{"compound": "CoZn", "space_group": "P21/m", "method": "r2SCAN", "volume per atom [Å³/atom]": 12.2}
{"compound": "VInNdN3", "space_group": "P4/nmm, #129", "method": "r2SCAN", "volume per atom [Å³/atom]": 14.2}
{"compound": "Ga2YLaO6", "space_group": "I-4, #82", "method": "r²SCAN+rVV10", "volume per atom [Å³/atom]": 12.9}
{"compound": "HgLiO", "space_group": "I4/mmm, #139", "method": "r2SCAN", "volume per atom [Å³/atom]": 17.0}
{"compound": "AlTiSi2C3N", "space_group": "P3m1, #156", "method": "r2SCAN", "volume per atom [Å³/atom]": 10.5}
{"compound": "Ba2BiGaO5", "space_group": "P21", "method": "r²SCAN+U", "volume per atom [Å³/atom]": 16.9}
{"compound": "NbCa3O5", "space_group": "P2_1/c, #14", "method": "r2SCAN", "volume per atom [Å³/atom]": 13.1}
{"compound": "ordered Ta0.5Nb0.5GeAs3", "space_group": "P-1, #2", "method": "r²SCAN+rVV10", "volume per atom [Å³/atom]": 19.3}